First-principles data

We ran transition-state theory on r2SCAN+rVV10 on the reaction HfCp(NMe2)3 → C11H22HfN3* + H* (by C-H scission; HfCp(NMe2)3 = (cyclopentadienyl)tris(dimethylamido)hafnium) at a full inhibitor layer of methanethiol (bound by MeSH → CH3S* + ½ H2; 6.3 per nm²) on bare Ru(0001) (1.57 nm² cell, gas at 10 Pa) (remark: not checked against measurements; a product has no bond to the surface, and might desorb; an unconfirmed saddle; assumes that the H is carried off; the inhibitors move aside, over an unknown barrier; with estimated vibrations) and found that its log10 of the net rate per site in s⁻¹, ignoring competing reactions (150 °C) is -17.3, its log10 of the net rate per site in s⁻¹, ignoring competing reactions (250 °C) is -15.3 and its log10 of the net rate per site in s⁻¹, ignoring competing reactions (350 °C) is -14.0.
When a carbon self-interstitial next to oxygen in an interstitial position (C_{i}–O_{i}) in 4H-silicon carbide (4H, q = +1, S = 1/2, approx. Cs point group) is calculated with HSE06, the net spin on all the C atoms is 0.78 electrons, the net spin on all the O atoms is 0.01 electrons and the net spin on all the Si atoms is 0.22 electrons.